detailed balance with unit sticking on optB88-vdW//rev-vdW-DF2 run on HF on Si-terminated HfSi(210) (b < c < a setting) (remark: the same calculation in rev-vdW-DF2 missed its lab check on binding energies) finished: log10 of the desorption rate constant in s⁻¹ at 200 °C = 8.2, log10 of the desorption rate constant in s⁻¹ at 300 °C = 9.3, log10 of the desorption rate constant in s⁻¹ at 400 °C = 10.1
detailed balance with unit sticking on r2SCAN+rVV10//rev-vdW-DF2 run on Al(CH3)2F adsorbed on Al-terminated D023-ZrAl3(110) (remark: the same calculation in rev-vdW-DF2 missed its lab check on binding energies; some starts fell apart, so it may be short-lived) finished: log10 of the desorption rate constant in s⁻¹ at 200 °C = -0.1, log10 of the desorption rate constant in s⁻¹ at 300 °C = 3.0, log10 of the desorption rate constant in s⁻¹ at 400 °C = 5.2
detailed balance with unit sticking on optB88-vdW//rev-vdW-DF2 run on adsorbed cyclic CH2CH2CH2CH2CHCH on the RuAl(110) surface exposing both Al and Ru (remark: the same calculation in rev-vdW-DF2 missed its lab check on binding energies) finished: log10 of the desorption rate constant in s⁻¹ at 200 °C = 3.9, log10 of the desorption rate constant in s⁻¹ at 300 °C = 6.2, log10 of the desorption rate constant in s⁻¹ at 400 °C = 7.7
detailed balance with unit sticking on optB88-vdW//rev-vdW-DF2 run on Al(EtCp)(CH3)2 adsorbed on Al-terminated Ni2Al3(10-11) (remark: the same calculation in rev-vdW-DF2 missed its lab check on binding energies; an adsorbate's ring lies on the surface, and has nearly left its metal) finished: log10 of the desorption rate constant in s⁻¹ at 200 °C = -2.8, log10 of the desorption rate constant in s⁻¹ at 300 °C = 0.9, log10 of the desorption rate constant in s⁻¹ at 400 °C = 3.6